| formula | symmetry | theory | remark | energy of mixing from Ba3CaTe4 and Sr3CaTe4 in the Cmmm structure [meV/atom] |
|---|---|---|---|---|
| ordered Ba<sub>0.5</sub>Sr<sub>0.25</sub>Ca<sub>0.25</sub>Te | Cmmm | LDA (VWN) | doubtful: it includes the strain energy of another functional's geometry | 29.05 |